Calculated properties

Crystal	Case	Functional	C 2p character of the added electron's orbital in the dissociated anion [%]	O 2p character of the added electron's orbital in the dissociated anion [%]	W 5d character of the added electron's orbital in the dissociated anion [%]	Contribution from outside the free atoms' occupied shells to the added electron's orbital in the fragmented anion [%]	Root-mean-square (RMS) radius of the attached electron's orbital in the fragmented anion [Å]
gaseous W(C2Me2)(CO)5	name: (2-butyne)pentacarbonyltungsten	ωB97M-V//ωB97X-D3(BJ)	50	21	17	7	2.3